Calculated properties

- 3C-SiC in F-43m, B_Si-Al_Si pair, 3C polytype, charge -1, spin 1/2, about Cs symmetry, nucleus: C with 3 Si at 1.85 to 1.86 Å and 1 Al at 1.96 Å, 3.28 Å from the atom with the most spin, mean of 2 alike: DD-PBE0 on HSE06 geometries A_iso(¹³C) 4.52 MHz, ¹³C anisotropic hyperfine parameter b (A∥ = a + 2b) 3.70 MHz, spin density integrated over the atom's Voronoi cell 0.032 electrons
- cubic diamond (C), substitutional Mn dopant, charge 0, spin 1/2, about D2d symmetry, nucleus: C with 4 C at 1.54 Å, 3.57 Å from the atom with the most spin, mean of 2 alike: HSE A_iso(¹³C) 0.32 MHz, ¹³C anisotropic hyperfine parameter b (A∥ = a + 2b) 0.53 MHz, spin density integrated over the atom's Voronoi cell 0.000 electrons